Computed values

| Formula | Space group | System | Theory | Remark | Pair binding energy (negative = bound) [eV] |
|---|---|---|---|---|---|
| triclinic Na2ZrGe2SO6 | P1 | near pair | DFT-HSE06 | doubtful: the reference from which the result counts may be unsound | 0.296 |